Ti2CdAu (P4mm), 1 + 1 superlattice by HSE06 → calculated E_gap 0.00 eV
Ga2AuCuLa (I-4m2) by PBEsol → density of states within about 0.4 eV of the Fermi energy 0.587 states/eV per atom